[r²SCAN] bixbyite indium sesquioxide (Ia-3), Mn_In, lowest-energy configuration for each charge state (remark: the supercell may bias an open shell's anisotropy; not checked against measurements): lowest principal elastic dipole moment at charge 0 (positive sign: defect expands the lattice) = -9.8 eV, intermediate eigenvalue of the elastic dipole tensor in charge state 0 (positive for lattice expansion) = -6.2 eV, largest principal value of the elastic dipole tensor in charge state 0 (positive for lattice expansion) = -3.0 eV